Calculated properties

Formula & Symmetry & System & Theory & Remark & Result \\
\hline
Fe3Co10Pt & P3m1 & -1% biaxial strain in the (0001) plane & GGA-PBEsol & - & DOS within ~0.4 eV of E$_{F}$ 1.173 states/eV per atom; spin polarization P close to the Fermi level -33.42 %; max. atomic spin moment m$_{s}$ 2.235 μ_B; strain-induced change in total energy 3.324 meV per atom; mean in-plane stress σ$_{∥}$ (positive = tensile) -4.976 GPa \\
nickel aluminate spinel & - & ε_[110] = +0.75%, uniaxial & GGA-PBEsol & doubtful & DOS within ~0.4 eV of E$_{F}$ 0.414 states/eV per atom; spin polarization P close to the Fermi level -99.87 % \\
tetragonal N$_{5}$Ti$_{8}$ & P$\bar{4}$m2 & +1.5% isotropic strain within the (100) plane & GGA-PBEsol & - & DOS within ~0.4 eV of E$_{F}$ 0.550 states/eV per atom; strain-induced change in total energy 5.592 meV per atom; mean in-plane stress σ$_{∥}$ (positive = tensile) 5.512 GPa \\
Ti2Mo5CrN8 & P3m1 & +2% biaxial strain in the (0001) plane & GGA-PBE & - & DOS within ~0.4 eV of E$_{F}$ 0.571 states/eV per atom; strain-induced change in total energy 14.03 meV per atom; mean in-plane stress σ$_{∥}$ (positive = tensile) 11.17 GPa \\
orthorhombic CdSnTe$_{2}$ & Cmmm & under +3% shear between [010] and [001] & DFT-LDA & doubtful & DOS within ~0.4 eV of E$_{F}$ 0.214 states/eV per atom \\
trigonal AuCu$_{2}$Ni$_{6}$Sn$_{3}$ & P$\bar{3}$m1 & +2% isotropic strain within the (0001) plane & GGA-PBEsol & - & DOS within ~0.4 eV of E$_{F}$ 0.557 states/eV per atom; strain-induced change in total energy 10.51 meV per atom; mean in-plane stress σ$_{∥}$ (positive = tensile) 6.152 GPa \\
orthorhombic Mo$_{3}$NbS$_{8}$ & Pmm2 & - & DFT-LDA & - & DOS within ~0.4 eV of E$_{F}$ 0.237 states/eV per atom \\
TaPO & P21/c & - & AM05 & - & DOS within ~0.4 eV of E$_{F}$ 0.367 states/eV per atom \\
cubic chromium diselenide (CrSe$_{2}$) & Pa$\bar{3}$ & - & DFT-LDA & - & DOS within ~0.4 eV of E$_{F}$ 0.419 states/eV per atom; spin polarization P close to the Fermi level -31.41 %; max. atomic spin moment m$_{s}$ 2.256 μ_B \\
orthorhombic Al$_{8}$Cu$_{3}$Pt & C222 & +1.5% isotropic strain within the (001) plane & rSCAN & - & DOS within ~0.4 eV of E$_{F}$ 0.374 states/eV per atom \\
orthorhombic AuFeOS & Cmme & - & r2SCAN meta-GGA & - & DOS within ~0.4 eV of E$_{F}$ 0.496 states/eV per atom; max. atomic spin moment m$_{s}$ 3.566 μ_B \\
tetragonal Nb$_{4}$Ru$_{8}$TaTi$_{3}$ & P4mm & 4 GPa & LDA (VWN) & - & DOS within ~0.4 eV of E$_{F}$ 0.770 states/eV per atom \\
monoclinic S$_{5}$Se$_{5}$Ta$_{2}$W$_{3}$ & Cm & - & PBE+D3(BJ) & - & DOS within ~0.4 eV of E$_{F}$ 0.288 states/eV per atom \\
monoclinic Ag$_{3}$Cu$_{9}$Sn$_{4}$ & Pm & ε_[001] = +1.5%, uniaxial & GGA-PBE & doubtful & DOS within ~0.4 eV of E$_{F}$ 0.262 states/eV per atom; strain-induced change in total energy 0.617 meV per atom \\
hexagonal HfMo$_{2}$N$_{4}$Zr & P$\bar{6}$m2 & +1% isotropic strain within the (0001) plane & GGA-PBE & - & DOS within ~0.4 eV of E$_{F}$ 0.309 states/eV per atom; strain-induced change in total energy 3.712 meV per atom; mean in-plane stress σ$_{∥}$ (positive = tensile) 5.492 GPa \\
NbVN2 & Ama2 & - & vdW-DF-cx & - & DOS within ~0.4 eV of E$_{F}$ 0.316 states/eV per atom \\
monoclinic Si$_{4}$TiZr & P2/c & - & DFT-LDA & - & DOS within ~0.4 eV of E$_{F}$ 0.364 states/eV per atom \\
tetragonal vanadium dioxide (VO$_{2}$) & I4/m & - & GGA-PBE & - & DOS within ~0.4 eV of E$_{F}$ 0.488 states/eV per atom; spin polarization P close to the Fermi level 93.17 %; max. atomic spin moment m$_{s}$ 1.040 μ_B \\
tetragonal AlFe$_{2}$Mo & I4/mmm & +0.75% isotropic strain within the (001) plane & DFT-LDA & - & DOS within ~0.4 eV of E$_{F}$ 0.823 states/eV per atom; max. atomic spin moment m$_{s}$ 0.786 μ_B \\
triclinic C$_{4}$CaZr & P$\bar{1}$ & - & GGA-PBEsol & - & DOS within ~0.4 eV of E$_{F}$ 0.229 states/eV per atom \\
monoclinic AuCu$_{2}$Sn$_{3}$ & Cm & - & r2SCAN+D3(BJ) & - & DOS within ~0.4 eV of E$_{F}$ 0.336 states/eV per atom \\
monoclinic AlAsIn$_{2}$N$_{2}$ & Pm & -0.8% isotropic strain within the (010) plane & revPBE & - & DOS within ~0.4 eV of E$_{F}$ 0.095 states/eV per atom \\
orthorhombic antimony (Sb) & Cmce & 2 GPa & r2SCAN+rVV10 & - & DOS within ~0.4 eV of E$_{F}$ 0.277 states/eV per atom \\
orthorhombic CoFe$_{2}$MnNi$_{8}$ & Pmmm & - & DFT-LDA & - & DOS within ~0.4 eV of E$_{F}$ 0.993 states/eV per atom; spin polarization P close to the Fermi level -17.38 %; max. atomic spin moment m$_{s}$ 2.901 μ_B \\
trigonal Cr$_{2}$HfN$_{6}$Zr$_{3}$ & P$\bar{3}$m1 & at the lattice parameters of HfZr$_{3}$Mo$_{2}$N$_{6}$ & WC & doubtful & DOS within ~0.4 eV of E$_{F}$ 0.743 states/eV per atom \\
hexagonal Mo$_{2}$N$_{3}$W & P$\bar{6}$m2 & +2% isotropic strain within the (11$\bar{2}$0) plane & DFT-LDA & - & DOS within ~0.4 eV of E$_{F}$ 0.505 states/eV per atom \\
rock-salt aluminum antimonide & Fm$\bar{3}$m & - & GGA-PBE & - & DOS within ~0.4 eV of E$_{F}$ 0.538 states/eV per atom \\
hexagonal C$_{3}$HfV$_{4}$ & P6$_{3}$/mmc & ε_[0001] = -1%, uniaxial & r2SCAN meta-GGA & - & DOS within ~0.4 eV of E$_{F}$ 0.671 states/eV per atom; strain-induced change in total energy 1.365 meV per atom; uniaxial tensile stress (negative in compression) -3.559 GPa \\
Pa3Sb4 & I-43d & - & r2SCAN meta-GGA & - & DOS within ~0.4 eV of E$_{F}$ 2.229 states/eV per atom \\
PdS2 & Pa-3 & on the lattice of PdSe2 & revTPSS & - & DOS within ~0.4 eV of E$_{F}$ 0.628 states/eV per atom \\
hexagonal Co$_{6}$Ge$_{6}$Ta & P6/mmm & ε_[1$\bar{1}$00] = +2%, uniaxial & GGA-PBE & - & DOS within ~0.4 eV of E$_{F}$ 0.785 states/eV per atom; strain-induced change in total energy 3.991 meV per atom; uniaxial tensile stress (negative in compression) 4.868 GPa \\
hexagonal Co$_{7}$Sn$_{4}$ & P$\bar{6}$m2 & - & GGA-PBEsol & - & DOS within ~0.4 eV of E$_{F}$ 1.365 states/eV per atom; spin polarization P close to the Fermi level -50.51 %; max. atomic spin moment m$_{s}$ 1.210 μ_B \\